DFT results

compound	system	method	remark	core-level Ir 4f7/2 binding energy (from the Fermi level, calibrated to one measured line) [eV]	core-level Ir 4f7/2 binding-energy shift (relative to the substrate's own line) [eV]
Ir(111)-(2×2)-O (θ = 1/4, fcc sites)	surface Ir atom (bonded to O and 9 Ir, and to C of the adsorbate; 1.1 Å below the adsorbate-free surface's top heavy atom) beside intact adsorbed Co(CO)3(NO), coverage 0.98 per nm²	RPBE ΔSCF on r²SCAN+rVV10 geometries	its lab check passed, but had no case like this; partly dissociated, with a bond stretched by over 18%; at best metastable, as a reacted form is lower	60.82	0.02